DFT results

formula  symmetry  case  theory  remark  result
gas-phase reaction TaF4(NiPr2) → TaF4 + NiPr2  -  -  a collision-limit estimate on ωB97M-V//PBE0-D3(BJ)  not checked against measurements  log10 of an upper bound on the high-pressure rate constant in s⁻¹ (200 °C) -19.1; log10 of an upper bound on the high-pressure rate constant in s⁻¹ (300 °C) -12.3; log10 of an upper bound on the high-pressure rate constant in s⁻¹ (400 °C) -7.5
zinc-blende InAs  F-43m  B on In's site, neutral  HSE06  -  on-site force constant of B (in any direction) 8.6 eV/Å²
the Σ5 (001) twist grain boundary in fcc Ag  -  -  RPBE  not checked against measurements  work of separation 0.88 J/m²
HfO<sub>2</sub> in the tetragonal P42/nmc phase with 6.25% aluminum and 6.25% phosphorus substitution on the cation sublattice  -  stress-free, one quasi-random Hf28Al2P2O64 cell  HSE06  not checked against measurements; the tetragonal cell is distorted, and is tetragonal only on average  mean optical permittivity 4.24
the reaction Ni(PF3)4(g) + SiH4(g) → NiSi(s) + 4 PF3(g) + 2 H2(g)  -  -  ωB97M-V with measured sublimation enthalpies and rev-vdW-DF2's formation energy of the solid  this method missed its lab check  reaction enthalpy at 298 K -0.16 eV
Ge–Si bond cleavage in Ge(SiH<sub>3</sub>)F<sub>2</sub>-SiH<sub>3</sub> (a cluster model of SiGe) by F⁻ in aqueous solution  -  3 further explicit waters, etchant at 1 mol/L, associative path  ωB97M-V/C-PCM//B3LYP-D4  this method missed its lab check  Gibbs energy of the third intermediate relative to the separated reactants (with the bond broken and a new group on the center, 25 °C) 113.8 kJ/mol; Gibbs energy of the product complex relative to the separated reactants (25 °C) -37.8 kJ/mol
NH<sub>3</sub>-aided reaction of Si(NH<sub>2</sub>)<sub>2</sub>F-NHSiH<sub>3</sub> (SiN cluster model) with liquid water to break the Si-N bond  -  3 further explicit waters, etchant at 1 mol/L, associative path  ωB97M-V/SMD//B3LYP-D4  this method missed its lab check  electronic energy of the reactant complex relative to the separated reactants -37.2 kJ/mol; electronic energy of the first transition state relative to the separated reactants (Si-O forms and H transfer) -23.1 kJ/mol; electronic energy of the first intermediate relative to the separated reactants (adduct) -57.3 kJ/mol; electronic energy of the second transition state relative to the separated reactants (H transfer) -43.4 kJ/mol; electronic energy of the second intermediate relative to the separated reactants (adduct) -98.0 kJ/mol; electronic energy of the third transition state relative to the separated reactants (H transfer) -72.3 kJ/mol
a-In–Ga–Zn–O with cation ratio In:Ga:Zn = 4:1:1  -  O atom (bonded to 1 In, 2 Ga and 1 Zn; 2.73 Å from the defect) at an O vacancy (charge +2; the missing O was bonded to 2 In and 2 Zn; nearest metals In at 2.0 Å, Zn at 2.4 Å, In at 2.7 Å, Zn at 2.8 Å and In at 3.4 Å)  r²SCAN  such values missed their lab check; a learned potential made the glass; includes a lasting rearrangement of the glass  quadrupole coupling C_Q of ¹⁷O 1.96 MHz; field-gradient asymmetry η 0.46